formula & symmetry & case & functional & remark & result & experiment \\
\hline
intermetallic Ag9Cu(101) surface & No. 83 & film 6.8 angstroms in thickness & HSE06 & - & computed band gap 0.00 eV & - \\
intermetallic Sr2MgAg & No. 225 & La dopant on a Sr site, 1 of 16 replaced & PET-MAD-S 1.6 (machine-learned potential) & - & substitution energy -0.06 eV & - \\
YTiNO2 & No. 24 & neutral Ti monovacancy, simulation box of 40 atoms & LDA & - & net spin moment of the cell 1.999 μB; largest spin moment on one atom 0.415 μB & - \\
intermetallic Mo7Ag & No. 12 & Au dopant on an Ag site, 1 of 4 replaced & r²SCAN & - & density of states within about 0.4 eV of the Fermi level 0.672 states/eV per atom & - \\
Na2SnGeF4Br2 & No. 6 & - & rev-vdW-DF2 & doubtful & mean electron effective mass 0.72 m_e & - \\
barium gold gallium germanide (Ba2Au4GaGe3) & No. 115 & - & SG4 & - & density of states within about 0.4 eV of the Fermi level 0.481 states/eV per atom & - \\
ordered Hf0.5Ti0.5N(10-10) surface & No. 164 & film 8.9 angstroms in thickness & r²SCAN & - & work function 3.86 eV & - \\
intermetallic ZrSc2Ir6Co3 & No. 12 & - & r²SCAN & - & longitudinal speed of sound in a polycrystal 4.803 km/s; transverse speed of sound in a polycrystal 2.495 km/s; elastic Debye temperature 338.6 K & - \\
K5LiSb2 & R-3m & - & optB88-vdW & - & formation energy -0.58 eV/atom & - \\
wurtz-stannite Cu2CdSiS4 & - & Sb dopant on a Si site, 1 of 4 replaced & SevenNet-l3i5 (machine-learned potential) & - & substitution energy 1.97 eV & - \\
intermetallic MoNiAl10 & No. 148 & - & SOGGA & - & density of states within about 0.4 eV of the Fermi level 0.502 states/eV per atom & - \\
potassium lanthanum rhenium nitride (K2LaReN4) & No. 82 & - & MS-B86bl & - & mean electron effective mass 0.99 m_e & - \\
4H-SiC & P63mc & Ge substituting for Si (site 2 of 2), 1 in 16 & PBEsol & - & computed widest gap near the Fermi level 2.084 eV; computed gap between filled and empty levels 2.084 eV & undoped SiC (4H, P63mc): band gap 3.25 eV (indirect) \\
niobium telluride (Nb3Te4) & No. 176 & vanadium dopant on a Nb site, 1 of 12 replaced & r2SCAN+D3(BJ) & doubtful: it includes the strain energy of another functional's geometry & substitution energy 0.61 eV & - \\
tantalum arsenide (TaAs) & No. 109 & Ca dopant on a Ta site, 1 of 18 replaced & HSE06 & doubtful: it includes the strain energy of another functional's geometry & substitution energy 1.72 eV & - \\
Y6As5S & No. 12 & La dopant on an Y site (site 2 of 2), 1 of 18 replaced & PBEsol & - & substitution energy 0.24 eV & - \\